Calculated properties

| Formula | Symmetry | Case | Method | Remark | Energy of substitution [eV] |
|---|---|---|---|---|---|
| pyrite-type PdN2 | - | Sc_Pd, 1 in every 8 substituted | HSE06 | doubtful: it includes the strain energy of another functional's geometry | -3.15 |
| Cd6MgSe3Te4 | #160 | Bi_Cd (site 5 of 6), 1 in every 18 substituted | r²SCAN+D4 | - | 1.95 |
| Ti3Nb2VN6 | Pmm2 | Sb substituting for Nb (site 1 of 2), 1 in 8 | PET-OMat-S (machine-learned potential) | - | 5.40 |
| Ba3Sr4O7 | Immm | Se substituting for O (site 4 of 4), 1 in 14 | r2SCAN | - | 2.37 |